First-principles data

Sb2Ga2NAs3 [P3m1] by r²SCAN → density of states within about 0.2 eV of the Fermi level 0.204 states/eV per atom
Ag2SrBaPSb [Imm2] by optPBE-vdW (remark: doubtful: it includes the strain energy of another functional's geometry) → formation energy -0.77 eV/atom
CrCsSb2S7 [C2], uud spin arrangement by r²SCAN → net magnetic moment 0.09 μB/atom
Sn2HfS6, ultrathin sheet, in-plane εxx = εyy = +4.8% by LDA → mean electron effective mass 0.82 m_e
Si5Ge4Sn [Imm2] by PET-OMat-S (machine-learned potential) → volume 23.1 Å³/atom
In2PdRh [Pm-3m] by vdW-DF-C09 (remark: doubtful: it includes the strain energy of another functional's geometry) → formation energy -0.43 eV/atom
Al5Co4Ta [P4/mmm], biaxially strained by -0.5% in the (001) plane by GGA-PBEsol → density of states within about 0.2 eV of the Fermi level 0.473 states/eV per atom, energy relative to the unstrained cell 0.612 meV/atom, mean in-plane stress, positive in tension -1.591 GPa
InNb15 [Pm-3m] by GGA-PBEsol → volume 17.7 Å³/atom
Ba3O [Cmme] by MACE-MPA-0 (machine-learned potential) → bulk modulus 9 GPa
orthorhombic tridymite (silica) [C222_1], uniaxial strain ε = +1% along [100] by WC (remark: doubtful) → hole mass (harmonic mean over directions) 2.485 m_e
Pb3RuY3Ge2 [P-62m], using the Y3RuGa3Ge2 cell parameters by GGA-PBEsol (remark: doubtful) → density of states within about 0.2 eV of the Fermi level 0.425 states/eV per atom
C14H16Cl2N2O6 [P-1], under 8 GPa by B1WC → calculated band gap 2.38 eV